biaxially strained (−1.5%) clean Ge(001)-(2×1), reaction SiH2Cl2(g) → SiHCl2* + H* (dissociative adsorption) at the two atoms of one dimer (bare Ge and bare Ge), periodic surface cell, 2.48 nm² by r²SCAN+rVV10 → new Si-Ge bond length in the product 2.35 angstrom, new H-Ge bond length in the product 1.54 angstrom
clean Si(001)-2×1, reaction Si3H8(g) → SiH(SiH3)2* + H* (dissociative adsorption; SiH(SiH3)2 goes to the Ge atom and H to the Si atom) at the two atoms of one dimer (bare Si and bare Ge), 2.36 nm² cell by r²SCAN+rVV10 → new Si-Ge bond length in the product 2.39 angstrom, new H-Si bond length in the product 1.49 angstrom